r2SCAN run on YNb2Ga2 (I4/mmm) finished: states at the Fermi level = 1.02 per eV per atom
r2SCAN run on orthorhombic SrRu₂Ga₃ (No. 63) finished: states at the Fermi level = 0.52 per eV per atom
r2SCAN run on orthorhombic La₂RhCu (No. 38) finished: states at the Fermi level = 0.69 per eV per atom
r2SCAN run on rhombohedral Ca₃Pd₂Au₇ (No. 166) finished: states at the Fermi level = 0.33 per eV per atom
r2SCAN run on Y8GeAs3Se4 (R-3m) finished: states at the Fermi level = 0.30 per eV per atom
r2SCAN run on monoclinic Sc₆C₂O₃N (No. 12) finished: states at the Fermi level = 0.15 per eV per atom
r2SCAN run on Ag5Ge (Cmmm) finished: states at the Fermi level = 0.30 per eV per atom
r2SCAN run on orthorhombic Ta₆NbPd (No. 65) finished: states at the Fermi level = 0.82 per eV per atom